Calculations on the reaction acetone → C3H5O* + H* (by C-H scission, with the H going to the surface's N) on bare TiN(100) (1.16 nm² cell) with r²SCAN+rVV10 (remark: its electronic state is in doubt) yield a Bader charge of the reacting Ti atom at the transition state of 1.83 e, a Bader charge of the reacting N atom at the transition state of -1.73 e, a Bader charge of the reacting C atom at the transition state of -0.26 e and a Bader charge of the reacting H atom at the transition state of 0.32 e.